| formula | space group | functional | remark | net spin moment [μB/atom] |
|---|---|---|---|---|
| Be2W | Fd-3m, no. 227 | r²SCAN | - | 0.0 |
| CuNa5I4 | I4/mmm, no. 139 | r2SCAN+rVV10 | - | 0.0 |
| IrSc3Si3 | C2/m, no. 12 | r²SCAN | - | 0.0 |
| SnCr4Se8 | F-43m, no. 216 | r²SCAN | the magnetic order is undecided | 0.9 |
| Pr3RuCl3 | Pnma | r2SCAN+rVV10 | 4f moments left out; the magnetic order is undecided | 0.1 |
| La5Si3O13 | P63/m, no. 176 | r2SCAN0 | - | 0.0 |
| Co2Zr4N | Fd-3m, no. 227 | GGA-PBEsol | - | 0.0 |
| NiSnB2O6 | R-3, no. 148 | r2SCAN+U | the magnetic order is undecided | 0.2 |
| Fe6CoSi | P4/mmm | revTPSS | - | 1.8 |
| pyrochlore Ru2Gd2O7 | - | r²SCAN | the magnetic order is undecided | 0.0 |
| TiCeLiO4 | P4/nmm, no. 129 | r²SCAN | the magnetic order is undecided | 0.1 |
| Hf3N | P6322, no. 182 | r2SCAN+rVV10 | - | 0.0 |
| Rh7Ir2 | P-31m | vdW-DF-cx | - | 0.0 |
| ordered In0.5Ga1.5O3 | Cm, no. 8 | r2SCANh | - | 0.0 |
| CuBiP2Te6 | R-3, no. 148 | r2SCAN+rVV10 | - | 0.0 |
| Hf3Si | P42/n, no. 86 | r²SCAN | - | 0.0 |
| Pb2Cu(PO4)2 | P-1 | r2SCAN+U | - | 0.0 |
| CaHf3N4 | Pm-3m | r²SCAN | - | 0.0 |
| InCdCe | P-3m1, no. 164 | r²SCAN | - | 0.0 |
| Y5Re2O12 | C2/m | r²SCAN | the magnetic order is undecided | 0.0 |
| PbOHCl | C2/m, no. 12 | r2SCAN+rVV10 | - | 0.0 |
| GaS | R-3m | optB88-vdW | - | 0.0 |
| Ga2BaSiS6 | P1, no. 1 | r2SCAN+rVV10 | - | 0.0 |
| Ra2MnS3 | Pnma | r2SCAN+rVV10 | - | 0.0 |